First-principles data

TiO2 anatase, (100) film at +3% biaxial strain, space group Imma, the ideal anatase cell's axes by DFT (PBEsol) (remark: the same calculation in PBEsol on the r2SCAN+rVV10 structure missed its lab check) -> high-frequency dielectric constant along a 7.12, relative permittivity at optical frequencies for E ∥ b 6.46, optical dielectric constant along the c axis 6.20